| compound | symmetry | method | remark | enthalpy of mixing ΔH$_{mix}$ from the P$\bar{6}$m2 end members BaMg$_6$Ag$_4$ and BaMg$_6$Au$_4$ [meV/atom] |
|---|---|---|---|---|
| BaMg6Ag2Au2 | Amm2 | vdW-DF3-opt1 | doubtful: it includes the strain energy of another functional's geometry | -10.89 |